Simulation summary

CaPdCuZn (R3m)
functional: vdW-DF
V/N: 20.6 Å³/atom

TiMoCu (P4/nmm), (100)-plane biaxial strain: +0.75%
functional: AM05
near-Fermi-level density of states (DOS, window half-width ≈ 0.2 eV): 0.545 states/eV per atom

MgZn3Se3Te (Amm2)
functional: r2SCAN
a: 4.137 Å
lattice parameter b: 8.283 Å
lattice parameter c: 11.71 Å
volumetric mass density: 4.843 g/cm³
average nearest-neighbor distance ⟨d_NN⟩: 2.487 Å
minimum first-shell coordination distance d_min of Mg: 2.568 Å

Sr2MgCd3In2Sn2 (C2)
functional: PET-OMAD-S (machine-learned potential)
incompressibility: 43 GPa

Sc2InN3 (Immm)
functional: PBEsol
V/N: 11.7 Å³/atom

Cu3Si (Pmm2)
functional: PET-MAD-S 1.6 (machine-learned potential)
ΔH_f: -0.03 eV atom⁻¹
expt.: Cu3Si (phase not stated): formation enthalpy -13.6 kJ/mol

Ge5Si3 (Cm), +1% biaxial strain in the (010) plane
functional: GFN1-xTB (tight binding)
lowest zone-center optical phonon frequency (negative if imaginary): 60.55 cm-1

CsCl-type CoSi (Pm-3m), +4.5% [001]/[110] shear strain
functional: PBEsol
lowest zone-center optical phonon frequency (negative if imaginary): 230.6 cm-1

Sr2Fe2OS2Cl2 (I4/mmm), +1% [001] uniaxial strain
functional: HSE06
V/N: 19.8 Å³/atom

Ti3RhCo2 (P4/mmm)
functional: LDA
remark: doubtful: it includes the strain energy of another functional's geometry
ΔH_f: -0.53 eV atom⁻¹

GeSn2 (P3m1), +1.5% [0001] uniaxial strain
functional: HSE06
near-Fermi-level density of states (DOS, window half-width ≈ 0.4 eV): 0.079 states/eV per atom
E(ε) − E(0): 1.981 meV per atom
uniaxial stress (+ tensile, − compressive): 1.363 GPa

CaZrF6 (C2/m)
functional: PBEsol
static ε_r: 5.8

Pd2CuAgSn8 (I4/mmm)
functional: HSE06
calculated bandgap: 0.00 eV

Ti3S2Se4 (P3m1), +1% biaxial strain in the (0001) plane
functional: LDA (VWN)
calculated bandgap: 0.00 eV

LiAgPb2I6 (R3), at 2 gigapascals
functional: r²SCAN+SOC
V/N: 35.3 Å³/atom

GaAl5As5Sb (P3m1)
functional: LDA
V/N: 23.3 Å³/atom